Computed values

Calculations on CuAu6Sb in P4/mmm with r²SCAN yield a mean Bader basin volume V_Bader of Cu of 11.5 Å3, a mean Bader basin volume V_Bader of Au of 18.7 Å3 and a mean Bader basin volume V_Bader of Sb of 19.5 Å3. With r²SCAN, we obtain for Pd8SiSb2 in C2/m a mean Bader basin volume V_Bader of Pd of 16.6 Å3, a mean Bader basin volume V_Bader of Si of 10.2 Å3 and a mean Bader basin volume V_Bader of Sb of 17.1 Å3. With r²SCAN, we obtain for orthorhombic CoFe₃P₂ in Pmc2₁ a mean Bader basin volume V_Bader of Fe of 9.7 Å3, a mean Bader basin volume V_Bader of Co of 10.2 Å3 and a mean Bader basin volume V_Bader of P of 13.1 Å3. With r²SCAN, we obtain for Na2InCrS4 in P2/m a mean Bader basin volume V_Bader of Na of 9.1 Å3, a mean Bader basin volume V_Bader of In of 14.6 Å3, a mean Bader basin volume V_Bader of Cr of 10.2 Å3 and a mean Bader basin volume V_Bader of S of 28.2 Å3. Calculations on tetragonal ZnMn₃ in P4/mmm with r²SCAN yield a mean Bader basin volume V_Bader of Mn of 14.1 Å3 and a mean Bader basin volume V_Bader of Zn of 15.6 Å3. Calculations on orthorhombic Ir₆NiV in Fmmm with r²SCAN yield a mean Bader basin volume V_Bader of V of 8.6 Å3, a mean Bader basin volume V_Bader of Ni of 10.0 Å3 and a mean Bader basin volume V_Bader of Ir of 15.1 Å3. With r²SCAN, we obtain for monoclinic InYLi₂S₄ in P2/m a mean Bader basin volume V_Bader of Li of 3.9 Å3, a mean Bader basin volume V_Bader of Y of 13.9 Å3, a mean Bader basin volume V_Bader of In of 15.1 Å3 and a mean Bader basin volume V_Bader of S of 30.1 Å3. With r²SCAN, we obtain for tetragonal MnSrGe in P4/nmm a mean Bader basin volume V_Bader of Sr of 21.3 Å3, a mean Bader basin volume V_Bader of Mn of 15.9 Å3 and a mean Bader basin volume V_Bader of Ge of 35.1 Å3. With r²SCAN, we obtain for tetragonal Ag₂CuPd₅ in I4/mmm a mean Bader basin volume V_Bader of Pd of 16.0 Å3, a mean Bader basin volume V_Bader of Cu of 12.2 Å3 and a mean Bader basin volume V_Bader of Ag of 14.9 Å3. Calculations on triclinic In₂Zn₂Ag₃ in P-1 with r²SCAN yield a mean Bader basin volume V_Bader of Ag of 19.7 Å3, a mean Bader basin volume V_Bader of Zn of 15.6 Å3 and a mean Bader basin volume V_Bader of In of 20.6 Å3. Calculations on tetragonal Ga₄NiCo₂ in I4/mmm with r²SCAN yield a mean Bader basin volume V_Bader of Co of 12.6 Å3, a mean Bader basin volume V_Bader of Ni of 12.6 Å3 and a mean Bader basin volume V_Bader of Ga of 13.4 Å3. With r²SCAN+U, we obtain for tetragonal CuCaSi₄O₁₀ in P4/ncc a mean Bader basin volume V_Bader of Ca of 12.0 Å3, a mean Bader basin volume V_Bader of Cu of 13.1 Å3, a mean Bader basin volume V_Bader of Si of 2.7 Å3 and a mean Bader basin volume V_Bader of O of 16.5 Å3. Calculations on triclinic ZnC₆H₂O₄N₂·2H₂O in P-1 with r²SCAN+rVV10 yield a mean Bader basin volume V_Bader of Zn of 9.1 Å3, a mean Bader basin volume V_Bader of C of 7.3 Å3, a mean Bader basin volume V_Bader of O of 16.1 Å3, a mean Bader basin volume V_Bader of N of 12.7 Å3 and a mean Bader basin volume V_Bader of H of 2.7 Å3. Calculations on tetragonal PtCo₅ in P4/mmm with r²SCAN yield a mean Bader basin volume V_Bader of Co of 10.8 Å3 and a mean Bader basin volume V_Bader of Pt of 16.1 Å3. With r²SCAN+rVV10, we obtain for β-SnCsBr₃ a mean Bader basin volume V_Bader of Cs of 42.2 Å3, a mean Bader basin volume V_Bader of Sn of 22.3 Å3 and a mean Bader basin volume V_Bader of Br of 41.5 Å3. With r²SCAN, we obtain for RuGa in C2/m a mean Bader basin volume V_Bader of Ru of 16.1 Å3 and a mean Bader basin volume V_Bader of Ga of 11.6 Å3.